{"formula": "sublimation Zn2(C7H14NS2)4(s) → Zn2(C7H14NS2)4(g) (C7H14NS2 has SMILES CCCCN(CC)C(=S)[S-])", "case": "molecular crystal, space group Pbca, 4 formula units per primitive cell, an ordered model of a disordered crystal", "xc": "PBE0-D4//rev-vdW-DF2", "remark": "the same calculation in rev-vdW-DF2 missed its lab check on differences between like compounds", "vibrationless sublimation energy Δ_subE at 0 K [kJ mol⁻¹]": 235.3, "enthalpy of sublimation at 298 K, estimated as the static sublimation energy minus 2RT [kJ mol⁻¹]": 230.3, "D4 dispersion contribution to the static sublimation energy [kJ mol⁻¹]": 243.6}